[HSE06 ΔSCF on r2SCAN geometries] sinoite (disilicon dinitride oxide), nearest-neighbor N_O–B_Si pair, charge +2, atom: B with 3 N at 1.38 to 1.48 Å, part of the defect (remark: such values missed their lab check, which had only other elements; the ground state's spin is unsure): core-level B 1s binding-energy shift (relative to B on Si's site at charge -1) = 1.71 eV
[r2SCAN ΔSCF on r2SCAN+rVV10 geometries] Ir(111) surface with a 1/4 ML (2×2) oxygen overlayer in fcc hollow sites, B atom (bonded to 3 F, and to O of the surface) of intact adsorbed BF3, θ = 0.98 nm⁻² (remark: not checked against measurements; a bond of the surface opens): core-level B 1s binding-energy shift (relative to B bonded to 3 F in gaseous BF3, after adding the adsorbate-free surface's work function) = -4.80 eV, initial-state part of the B 1s shift (relative to B bonded to 3 F in gaseous BF3, after adding the adsorbate-free surface's work function) = -1.29 eV, final-state (screening) part of the B 1s shift (relative to B bonded to 3 F in gaseous BF3, after adding the adsorbate-free surface's work function) = -3.51 eV
[r2SCAN ΔSCF on r2SCAN+rVV10 geometries] bare Si(100), with buckled dimers (p(2×2)), B atom (in B2H6; bonded to 3 H, and to Si of the surface) of reacted B2H6 (rearranged), coverage 0.85 per nm² (remark: not checked against measurements; other products may be lower): core-level B 1s binding-energy shift (relative to B bonded to 4 H and B in gaseous B2H6) = -3.43 eV, initial-state part of the B 1s shift (relative to B bonded to 4 H and B in gaseous B2H6) = -0.66 eV, final-state (screening) part of the B 1s shift (relative to B bonded to 4 H and B in gaseous B2H6) = -2.77 eV
[RPBE ΔSCF on r2SCAN+rVV10 geometries] Mo(110)-(2×1) with 0.5 ML of O in threefold hollow sites, B atom (bonded to 4 H and B; 2.5 Å above the adsorbate-free surface's top heavy atom) of intact adsorbed B2H6, θ = 0.89 nm⁻² (remark: not checked against measurements; at best metastable, as a reacted form is lower): core-level B 1s binding-energy shift (relative to B bonded to 4 H and B in gaseous B2H6, after adding the adsorbate-free surface's work function) = -2.08 eV
[r2SCAN ΔSCF on r2SCAN+rVV10 geometries] SiO₂ (amorphous, dried, strained and exposed Si, free OH: 1.4/nm²), B atom (bonded to 3 Cl, and to O of the surface) of intact adsorbed BCl3, θ = 0.69 nm⁻² (remark: not checked against measurements; one small patch, and a learned potential made the glass; the surface is metastable, as it has a lower form; at best metastable, as a reacted form is lower): core-level B 1s binding-energy shift (relative to B bonded to 3 Cl in gaseous BCl3) = -1.08 eV, initial-state part of the B 1s shift (relative to B bonded to 3 Cl in gaseous BCl3) = -0.26 eV, final-state (screening) part of the B 1s shift (relative to B bonded to 3 Cl in gaseous BCl3) = -0.82 eV
[RPBE ΔSCF on r2SCAN+rVV10 geometries] clean C54-TiSi₂(001) slab, B atom (in B2H6; bonded to 4 H, and to Ti of the surface) of reacted B2H6 (rearranged), θ = 0.64 nm⁻² (remark: not checked against measurements; the thin slab distorts; the surface is metastable, as it has a lower form; other products may be lower): core-level B 1s binding-energy shift (relative to B bonded to 4 H and B in gaseous B2H6, after adding the adsorbate-free surface's work function) = -4.07 eV
[PBEsol ΔSCF on r2SCAN+rVV10 geometries] (111)-oriented CoSi₂ with a bare surface ending in the atomic planes Si, Co, Si, B atom (bonded to 3 Cl, and to Co of the surface) of intact adsorbed BCl3, θ = 0.91 nm⁻² (remark: not checked against measurements; at best metastable, as a reacted form is lower): core-level B 1s binding-energy shift (relative to B bonded to 3 Cl in gaseous BCl3, after adding the adsorbate-free surface's work function) = -2.71 eV
[HSE06 ΔSCF on r2SCAN geometries] wurtzite AlN (P63mc), B on Al's site next to Si on Al's site, charge +1, atom: B with 3 N at 1.55 Å, part of the defect (remark: such values missed their lab check, which had only other elements): core-level B 1s binding-energy shift (relative to B on Al's site at charge 0) = 0.73 eV